GGA-PBE predicts that BiAsO4 (I41/a) (+2% biaxial strain in the (001) plane, other dimensions held) has an electron effective mass of 0.56 m₀.